Simulation summary

Task: estimate the r2SCAN+rVV10//rev-vdW-DF2 result for chd adsorbed on Ru(0001) precovered with 0.6 cymene per nm² (1.59 nm² cell, chd: 1,3-cyclohexadiene, cymene: p-cymene) (remark: the same calculation in rev-vdW-DF2 missed its lab check on clean surfaces).
Answer: adsorption energy (negative if bound) -2.53 eV

Q: What does DFT-r2SCAN give for Sn diffusion via vacancies in tantalum disilicide (TaSi2) (space group #180) (on Si's site, paired with a vacancy of Si)?
A: The Bader charge of Sn (at the transition state) is -0.16 e, the magnetic moment of Sn (at the transition state) is 0 μB, the relaxation volume (at the transition state) is 10.4 Å³, the shortest Sn-Si distance (at the transition state) is 2.62 Å and the shortest Sn-Ta distance (at the transition state) is 2.67 Å.

Q: What does DFT (LDA) give for polar orthorhombic Hf0.5Zr0.5O2 (No. 29) with 1.56% of the anions replaced by C and 1.56% of the O sites vacant to balance charge (stress-free, one quasi-random Hf16Zr16CO62 cell) (remark: not checked against measurements)?
A: The Hill bulk modulus is 235 GPa and the Hill shear modulus is 107 GPa.

Task: estimate the PBEsol on HSE06 geometries result for Mo incorporated on the Ga sublattice in β-gallium oxide (charge +2, spin 1/2, on the Ga site with 6 O at a mean 2.00 Å, about Cs symmetry, nucleus: Ga with 6 O at 1.91 to 2.11 Å, 3.14 Å from the atom with the most spin, mean of 2 alike) (remark: the isotropic part lacks core polarization).
Answer: isotropic ⁶⁹Ga hyperfine coupling a 208 MHz and axial ⁶⁹Ga hyperfine coupling b (A∥ = a + 2b) 3.96 MHz

Task: estimate the DD-PBE0 on HSE06 geometries result for N incorporated on the O sublattice neighboring Ca incorporated on the Hf sublattice in monoclinic hafnium oxide (charge +1, spin 1, on the O site with 3 Hf at a mean 2.08 Å, about C1 symmetry, nucleus: Hf with 7 O at 2.03 to 2.36 Å, 3.13 Å from the atom with the most spin) (remark: the isotropic part lacks core polarization).
Answer: isotropic ¹⁷⁷Hf hyperfine coupling a 12.7 MHz and axial ¹⁷⁷Hf hyperfine coupling b (A∥ = a + 2b) 1.70 MHz

Task: estimate the RPBE//r2SCAN+rVV10 result for the reaction GeH3C4H9(g) → GeH2C4H9* + H* (dissociative adsorption; GeH2C4H9 goes to the Ge adatom and H to the Ge rest atom) at an adatom and the nearest rest atom (bare Ge and bare Ge) on bare Ge(111)-(2×2) surface with adatoms (1.66 nm² cell) (remark: not checked against measurements).
Answer: adsorption energy before reaction (negative if bound) 0.33 eV and reaction energy (from the separated reactants to the product) -0.32 eV

Task: estimate the DFT-r2SCAN result for tantalum nitride (TaN) (space group #189) (ε-phase structure, in tension along [0001], other stresses relaxed) (remark: past the first instability in r2SCAN).
Answer: transverse strain (perpendicular to the load and to [2-1-10], at 20% tensile strain) -3.4 %, transverse strain (perpendicular to the load and to [2-1-10], at 22.5% tensile strain) -3.6 %, transverse strain (perpendicular to the load and to [2-1-10], at 25% tensile strain) -3.8 %, transverse strain (perpendicular to the load and to [2-1-10], at 27.5% tensile strain) -3.9 %, transverse strain (perpendicular to the load and to [2-1-10], at 30% tensile strain) -4.1 % and transverse strain (perpendicular to the load and to [2-1-10], at 32.5% tensile strain) -4.2 %

Q: What does PBEsol ΔSCF on r2SCAN+rVV10 geometries give for an F atom (bonded to C; accepting an H bond from O; one of 3 alike) of intact adsorbed hexafluorobutadiene on hydroxyl-covered monoclinic ZrO2(-111) with a bridging OH density of 4.5 × 10¹⁴ cm⁻² (coverage 0.75 per nm²) (remark: not checked against measurements; less sure, as electrons probably drifted into a level that the hole pulls down)?
A: The core-level F 1s binding-energy shift (relative to F bonded to C in gaseous C4F6, a mean over 3 such atoms) is -2.64 eV.

Q: What does rev-vdW-DF2 give for the reaction CCHCHCHC* → CCHCCHC* + H* on Si-terminated TiSi(210) (axes b < c < a) (remark: this method missed its lab check)?
A: The activation barrier from the adsorbed reactant is 1.14 eV.

Task: estimate the r2SCAN on HSE06 geometries result for Y incorporated on the Al sublattice neighboring Li incorporated on the Al sublattice in wurtzite aluminum nitride (space group #186) (charge -1, spin 1/2, about Cs symmetry, nucleus: N with 4 Al at 1.89 to 1.91 Å, 2.95 Å from the atom with the most spin, mean of 2 alike) (remark: in a test radical the isotropic part was over 25% off the all-electron value).
Answer: isotropic ¹⁴N hyperfine coupling a 3.33 MHz and axial ¹⁴N hyperfine coupling b (A∥ = a + 2b) 1.81 MHz

Task: estimate the DFT-r2SCAN result for a Zn atom (bonded to 4 O; to 5 O without the defect; 3.58 Å from the defect) at interstitial H (charge -1; as a hydroxyl; nearest metals Zn at 2.3 Å, In at 2.5 Å, Ga at 2.8 Å, In at 3.0 Å and Zn at 3.2 Å) in amorphous In-Ga-Zn-O (In:Ga:Zn = 5:1:6) (remark: not checked against measurements; a learned potential made the glass; it may ionize in a larger cell; metals trap two of the electrons, and in HSE06 such forms are almost never as stable as charge +1; includes a lasting rearrangement of the glass; without the cell's charged background, about 0.2 eV higher per unit of positive charge; with the core hole its sign may differ).
Answer: initial-state Zn 1s binding-energy shift (relative to its element's mean in the defect-free film) 0.56 eV and initial-state Zn 1s binding-energy shift (relative to the same atom without the defect) 0.26 eV

Q: What does DFT-PBEsol give for the band of the Mo-O stretch of OH bonded to Mo (one mode per cell) at the reacting site before the step O-MoCl3(OH)* + H2O → O-MoCl2(OH)2* + HCl (earlier: MoCl5 binds at O-H and loses Cl as HCl, then H2O replaces the grafted group's Cl with OH, releasing HCl) on α-cristobalite SiO2(101) with 4.9 single silanols per nm² (1.6 nm² cell) (remark: not checked against measurements; less sure, as it couples to atoms that were held)?
A: The infrared intensity (per cell, field normal to the surface) is 4.4 km/mol.

Task: estimate the DFT-r2SCAN result for ZrO2:La (Pca2₁, 6.25% cation-site substitution, 1.56% of O sites vacant for charge balance) ((111) film at +1% biaxial strain, one quasi-random Zr30La2O63 cell, uniform polarization reversal through the tetragonal structure) (remark: not checked against measurements; the tetragonal structure is distorted).
Answer: switching barrier 43.0 meV per formula unit, energy of the reversed state relative to the start, with the dopants left in place 35.2 meV per formula unit and spontaneous polarization (half the charge switched along c) 41.6 μC/cm²

Task: estimate the r2SCAN with half a core hole result for an O atom (of a hydroxyl; neighbours Zn at 2.01 Å (which has 4 O), Ga at 2.19 Å (5 O), In at 2.21 Å (6 O); H at 0.980 Å; 0.98 Å from the defect) at interstitial H (charge +1; as a hydroxyl; nearest metals Zn at 2.3 Å, In at 2.3 Å, Zn at 2.4 Å, Ga at 2.7 Å and Zn at 3.0 Å) in amorphous In-Ga-Zn-O (In:Ga:Zn = 2:1:3) (1 eV broadening, energy scale calibrated to ZnO's measured peak) (remark: not checked against measurements; a learned potential made the glass).
Answer: peak cross-section of the O K-edge absorption (1st of 2 peaks) 0.95 Mb and peak cross-section of the O K-edge absorption (2nd of 2 peaks) 1.15 Mb

Q: What does ωB97X-D3(BJ) give for the reaction of InF3 with CH3CH2OH to form In(CH3CH2O)F2 and HF in the gas phase?
A: The reaction entropy at 298 K and 1 bar is -10.9 J/(mol K) and the zero-point contribution to the reaction enthalpy is -6.2 kJ/mol.

Q: What does PBEsol on rescaled r2SCAN geometries give for interstitial P in TiAlN2 (space group I41/amd) (P takes a site of N and pushes that atom out, under 1 bar each of PH3 and H2, if no compound forms) (remark: not checked against measurements; the small cell strains the interstitial, raising its energy)?
A: The log10 of the solubility in P atoms per host atom (100 °C) is -98.2, the log10 of the solubility in P atoms per host atom (400 °C) is -54.3 and the log10 of the solubility in P atoms per host atom (800 °C) is -33.7.

Task: estimate the DFT-PBEsol result for Ga substituting for Mo at a ⟨100⟩ edge dislocation in molybdenum (Mo) (space group #229) (Burgers vector ⟨100⟩, line along ⟨011⟩, glide plane (011), one defect per 8.9 Å of line).
Answer: distance from Ga to its nearest atom (at the core) 2.53 Å, Löwdin charge of Ga (at the core) -0.86 e, distance of its best site from the core's centre 1.6 Å and excess Voronoi volume of its best site in the clean core -6.2 %

Q: What does DFT-HSE06 give for a Si atom (bonded to 3 C at 1.90 to 1.95 Å and 1 Si at 2.51 Å; 1.9 Å from the defect's centre; 3.2 Å into the 4H-SiC from the interface at the Si face (0001) of 4H-SiC) at a C vacancy (charge -2; 1.3 Å into the 4H-SiC from the interface at the Si face (0001) of 4H-SiC) in a stack of SiO2 on the {0001} faces of 4H-SiC (remark: one small model of the interface)?
A: The intrinsic-atomic-orbital (IAO) charge of Si (ground state) is 0.60 e.

Task: estimate the optB88-vdW on rev-vdW-DF2 geometries result for an ordered monolayer of the alcohol C12H26O (R-OH → RO* + H*, R = dodecyl, H* on a surface anion) on bare (1-102) surface of α-Al2O3 (2.74 molecules per nm², 2 per cell) (remark: this kind of calculation missed its lab check; such changes were mostly too negative).
Answer: change in work function on coating (the step in the vacuum level, with no band bending) -0.69 eV

Task: estimate the r2SCAN+rVV10 result for the nonpolar orthorhombic Pbcn polymorph of HfO2 at cation fractions of 3.12% Ba and 3.12% Mo (stress-free, one quasi-random Hf30BaMoO64 cell).
Answer: mean Bader charge of Ba 1.56 e, mean Bader charge of Hf 2.73 e, mean Bader charge of Mo 2.89 e and mean Bader charge of O -1.35 e

Q: What does ωB97M-V//ωB97X-D3(BJ) give for the gas-phase dissociation LaH(OiPr)2 → La(OiPr)2 + H (remark: not checked against measurements)?
A: The bond dissociation energy at 0 K is 2.88 eV.

Task: estimate the LAK on r2SCAN geometries result for an O atom (bonded to 2 In and 1 Ga; 1.96 Å from the defect) at interstitial H (charge -1; as a hydroxyl; nearest metals Ga at 2.5 Å, Ga at 2.6 Å, In at 2.8 Å, In at 3.0 Å and In at 3.1 Å) in non-crystalline In-Ga oxide of metal composition In:Ga = 1:2 (remark: such values missed their lab check; a learned potential made the glass; metals trap two of the electrons, and in HSE06 such forms are almost never as stable as charge +1; includes a lasting rearrangement of the glass).
Answer: quadrupole coupling C_Q of ¹⁷O 5.08 MHz

Task: estimate the PBEsol ΔSCF on r2SCAN+rVV10 geometries result for an O atom (bonded to C, and to Ti of the surface; one of 4 alike) of intact adsorbed dicobalt hexacarbonyl tert-butylacetylene on TiSi2(001) (Strukturbericht C54, clean surface) (coverage 0.64 per nm²) (remark: not checked against measurements; the thin slab distorts; the surface is metastable, as it has a lower form; partly dissociated, with a bond stretched by over 18%).
Answer: core-level O 1s binding-energy shift (relative to O bonded to C in gaseous CCTBA, after adding the adsorbate-free surface's work function) -4.84 eV

Q: What does DFT-r2SCAN give for In incorporated on the Ga sublattice neighboring B incorporated on the Ga sublattice in wurtzite gallium nitride (charge 0) (remark: such values missed their lab check, which had only other elements)?
A: The initial-state Ga 2p binding-energy shift from the perfect crystal (one atom 2.7 Å from the defect's centre) is 0.09 eV, the initial-state Ga 2p binding-energy shift from the perfect crystal (one atom 3.5 Å from the defect's centre) is 0.07 eV, the initial-state Ga 2p binding-energy shift from the perfect crystal (mean over 4 atoms 4.1 Å from the defect's centre) is 0.08 eV and the initial-state Ga 2p binding-energy shift from the perfect crystal (one atom 4.7 Å from the defect's centre) is 0.05 eV.

Task: estimate the DD-r2SCAN result for an O-on-N antisite defect neighboring B incorporated on the Si sublattice in sinoite (disilicon dinitride oxide) (in its lowest form at each charge) (remark: not checked against measurements).
Answer: relaxation volume (charge 0) -6.5 Å³, slope of the formation energy with tensile biaxial strain in the (001) plane (charge 0) 79 meV/% and slope of the formation energy with tensile strain under uniaxial stress along [100] (charge 0) 42 meV/%

Q: What does DFT-r2SCAN give for an O atom (bonded to 2 In and 1 Zn; 3.26 Å from the defect) at an O vacancy (charge 0; the missing O was bonded to 1 In and 2 Zn; nearest metals Zn at 1.8 Å, In at 1.8 Å, Zn at 1.8 Å, In at 3.4 Å and In at 3.4 Å) in amorphous In-Ga-Zn-O (In:Ga:Zn = 1:3:2) (remark: not checked against measurements; a learned potential made the glass; with the core hole its sign may differ)?
A: The initial-state O 1s binding-energy shift (relative to its element's mean in the defect-free film) is -0.17 eV and the initial-state O 1s binding-energy shift (relative to the same atom without the defect) is 0.06 eV.

Task: estimate the ωB97M-V/SMD//B3LYP-D4 result for the Ge–O bond-breaking reaction between HF2⁻ and GeF3-OSi(OH)3 (germanium silicate in the cluster approximation) under aqueous conditions (3 further explicit waters, etchant at 1 mol/L, associative path) (remark: this method missed its lab check).
Answer: Gibbs energy barrier at 25 °C (largest rise from the reactants or any minimum reached first) 36.9 kJ/mol and log10 of the Eyring rate per bond in s⁻¹ (25 °C, 1 mol/L of etchant) 6.3

Task: estimate the r2SCAN+rVV10 result for a surface Pd atom (bonded to 9 Pd, and to C of the adsorbate; 0.2 Å above the adsorbate-free surface's top heavy atom; one of 5 alike) beside reacted Mo(CO)6 (split into C5MoO5 (on Pd) and CO (on Pd)) on clean Pd(111) surface (coverage 0.95 per nm²) (remark: other products may be lower).
Answer: shortest bond length Pd-Pd 2.74 Å, longest bond length Pd-Pd 2.90 Å and bond length Pd-C (to the adsorbate) 2.12 Å

Q: What does transition-state theory with Eckart tunneling on r2SCAN-D4//ωB97X-D3(BJ) give for the bimolecular oxidative-addition reaction between Mo(C6H6)(CO)2(g) and CH3CH2I(g) producing Mo(C2H5)(C6H6)I(CO)2(g) (remark: the same calculation in ωB97M-V missed its lab check on rates; may be far slower at low pressure; backside and radical paths weren't searched)?
A: The log10 of the rate constant in cm³ molecule⁻¹ s⁻¹ (100 °C, high-pressure limit) is -16.1, the log10 of the rate constant in cm³ molecule⁻¹ s⁻¹ (200 °C, high-pressure limit) is -16.0, the log10 of the rate constant in cm³ molecule⁻¹ s⁻¹ (300 °C, high-pressure limit) is -15.8 and the log10 of the rate constant in cm³ molecule⁻¹ s⁻¹ (400 °C, high-pressure limit) is -15.7.

Task: estimate the DFT-HSE06 result for a V_O+2H complex in a-InGaZnO (In:Ga:Zn = 1:1:2) (mean over sites) (remark: a learned potential made the glass; not checked against measurements).
Answer: reaction energy per H of filling the vacancy from H2 gas (negative if favourable) (charge +2 when empty and 0 when filled, Fermi level at the conduction band minimum) -0.14 eV

Task: estimate the HSE06 ΔSCF on r2SCAN geometries result for an O atom (neighbours Zn at 2.16 Å (which has 5 O), In at 2.27 Å (6 O), In at 2.28 Å (5 O), In at 2.28 Å (5 O), In at 2.34 Å (5 O); 2.38 Å from the defect) at an O vacancy holding one H (charge +1; as H on metal; the missing O was bonded to 3 In; nearest metals In at 2.0 Å, In at 2.3 Å, In at 2.4 Å, In at 3.1 Å and In at 3.2 Å) in non-crystalline In-Zn oxide of metal composition In:Zn = 2:1 (remark: not checked against measurements; a learned potential made the glass; the structure isn't a minimum in HSE06; without the cell's charged background, about 0.2 eV higher per unit of positive charge).
Answer: core-level O 1s binding-energy shift (relative to its element's mean in the defect-free film) 0.38 eV

Q: What does LAK on r2SCAN geometries give for a Ga atom (bonded to 4 O; 3.79 Å from the defect) at an O vacancy with one H 2.9 Å away (charge -1; as H on metal; the missing O was bonded to 2 In, 1 Ga and 1 Zn; the metals nearest to the vacant site are Ga at 1.4 Å, In at 2.0 Å, In at 2.2 Å, Zn at 2.4 Å and Ga at 3.2 Å) in amorphous In-Ga-Zn-O (In:Ga:Zn = 3:1:1) (remark: such values missed their lab check; a learned potential made the glass; the structure isn't a minimum in HSE06; it may ionize in a larger cell; metals trap two of the electrons, and in HSE06 such forms are almost never as stable as charge +1)?
A: The quadrupole coupling C_Q of ⁷¹Ga is -11.8 MHz.